Computed values

## YIr2O6 [P-31m]
r²SCAN+rVV10 results
largest spin moment on one atom: 0.746 μB

## ordered MoVS1.5Se2.5 [Pm], substitutional bismuth on the vanadium site (Bi_V) (site 2 of 2), 1/4 substitution
HISS results
remark: doubtful
net spin moment of the cell: 4 μB

## PbCa [P4/mmm], (110) surface, 20.1 Å thick
hybrid DFT (HSE06) results
density of states within about 0.2 eV of the Fermi level: 0.411 states/eV per atom

## ordered MnCo2Si0.75Ge0.25 [Pm-3m]
PBEsol+DMFT results
largest lasting moment of a d shell in the paramagnet: 3.323 μB
largest instantaneous moment of a d shell: 3.518 μB

## SnSb11 [P3m1], neutral native antimony interstitial (Sb_i), supercell of 48 atoms, under antimony-rich conditions
DFT (r2SCAN) results
formation energy: 2.6 eV

## Ga2Na2GeSe6 [Fdd2], substitutional aluminum on the germanium site (AlGe), 1/4 substitution
DFT (r2SCAN) results
lattice constant a: 13.17 Å
lattice constant b: 23.96 Å
lattice constant c: 7.613 Å
mean distance from the doped site to its 4 nearest neighbours: 2.384 Å
change in volume per atom: -0.377 %

## Sn3Ag8 [C2/m], (100) surface, 13.6 Å thick
r²SCAN+SOC results
work function: 4.2 eV

## Al5GaGeBN8 [P1], closely spaced impurity pair
BEEF-vdW results
remark: doubtful: it includes the strain energy of another functional's geometry
interaction energy of the pair (negative for attraction): -0.810 eV

## Mg26SnTe27 [F-43m]
MS0 results
computed widest gap near the Fermi level: 1.681 eV
computed gap between filled and empty levels: 1.681 eV

## Ba6PtS5 [C2/m], P substituting for S (site 3 of 3), 1 in 15
DFT (r2SCAN) results
lattice constant a: 7.898 Å
lattice constant b: 13.66 Å
lattice constant c: 7.844 Å
mean distance from the doped site to its 6 nearest neighbours: 3.267 Å
change in volume per atom: 0.544 %

## CuPt3Ca2As4 [C222]
hybrid DFT (HSE06) results
density of states within about 0.4 eV of the Fermi level: 0.266 states/eV per atom

## HfV2O7 [Pa-3], Bi substituting for V, 1 in 8
DFT-PBEsol results
lattice constant a: 8.907 Å
mean distance from the doped site to its 4 nearest neighbours: 1.976 Å
change in volume per atom: 0.980 %

## MoNbC2 [P-62m]
r²SCAN+rVV10 results
density of states within about 0.4 eV of the Fermi level: 0.550 states/eV per atom
energy of mixing from MoC and NbC in the P-6m2 structure: 13.25 meV/atom

## ordered Cd0.75Hg0.25Te [Amm2]
DFT (r2SCAN) results
lattice constant a: 4.659 Å
lattice constant b: 9.284 Å
lattice constant c: 13.07 Å

## Co9WNb2 [P4/mmm], neutral tungsten vacancy defect (VW), 48-atom supercell, elemental reference states
DFT-PBEsol results
formation energy: 3.6 eV

## WBa2O3F4 [Cc], substitutional selenium on the oxygen site (SeO) (site 3 of 3), 1/12 substitution
r²SCAN+D3(BJ) results
substitution energy: 5.2 eV